Simulation summary

Compound & Symmetry & System & Method & Result & experiment \\
\hline
TiVCo2 & P3m1 & - & PBEsol & density 7.42 g/cm³; states at Fermi level 1.21 per eV per atom & - \\
ScRh$_3$ & Pm$\bar{3}$m, #221 & - & r2SCAN & density 9.93 g/cm³; cohesive energy 5.73 eV/atom; states at Fermi level 0.87 per eV per atom & - \\
Mn2WBr7 & C2/m, #12 & - & r²SCAN+U+rVV10 & density 4.95 g/cm³; energy above competing phases 54 meV/atom & - \\
BeWN$_2$ & R3m, #160 & - & PBE & density 10.20 g/cm³; cohesive energy 6.44 eV/atom & - \\
IrB & P6$_3$/mmc, #194 & - & r2SCAN & density 15.40 g/cm³; energy above competing phases 102 meV/atom; cohesive energy 6.82 eV/atom; states at Fermi level 0.29 per eV per atom & - \\
KCl$_2$ & I4/mmm, #139 & - & r²SCAN+rVV10 & density 2.00 g/cm³; energy above competing phases 33 meV/atom; cohesive energy 2.77 eV/atom & - \\
Tm$_2$Ir$_3$Cu & R$\bar{3}$m, #166 & - & PBEsol & density 16.30 g/cm³; states at Fermi level 0.73 per eV per atom & - \\
InWO$_3$F$_3$ & R3, #146 & - & r²SCAN+rVV10 & density 6.13 g/cm³; energy above competing phases 24 meV/atom; cohesive energy 5.34 eV/atom & - \\
Lu$_2$Mn$_3$Fe & R$\bar{3}$m, #166 & - & r2SCAN & density 8.82 g/cm³; energy above competing phases 70 meV/atom; cohesive energy 3.87 eV/atom; states at Fermi level 0.92 per eV per atom & - \\
Co$_3$Si & Fm$\bar{3}$m, #225 & - & r2SCAN & density 7.99 g/cm³; energy above competing phases -1 meV/atom; cohesive energy 4.95 eV/atom; states at Fermi level 0.70 per eV per atom & - \\
NaAuF$_4$ & P4/mcc, #124 & - & r2SCAN & density 5.69 g/cm³; energy above competing phases 67 meV/atom; cohesive energy 3.18 eV/atom & NaAuF4 (KBrF4 type, I4/mcm): density = 5.88 g/cm³ (powder, X-ray density) \\
anti-CdI2-type Ag$_2$O & - & no spin & r2SCAN & density 9.02 g/cm³; cohesive energy 2.91 eV/atom; states at Fermi level 0.62 per eV per atom & Ag2O (Pn-3m): density = 7200 kg/m³, cohesive energy = 2.92 eV per atom (heats of formation) \\